Calculations on c-[C(C(CH2)(CH3))CHCHC(CH3)CHCH]* + O* → c-[C(C(CH)(CH3))CHCHC(CH3)CHCH]* + OH* on Ru(0001) with rev-vdW-DF2 yield a length of the breaking C-H bond in the transition state of 1.46 Å, a H-O bond length in the transition state (forming bond) of 1.29 Å, a ν_imag of the transition state (magnitude, slab frozen) of 1625 cm⁻¹, a q_ads(TS), net Bader charge of -1.35 e and a ZPE correction to Ea,fwd of -0.16 eV.
Calculations on Co(Si) in sinoite (disilicon dinitride oxide) with DD-RSH-CAM (remark: a charge may not be stable; the carriers may be the host's own; this method missed its lab check) yield a highest stable charge state of 3 e and a lowest thermodynamically stable charge state of -4 e.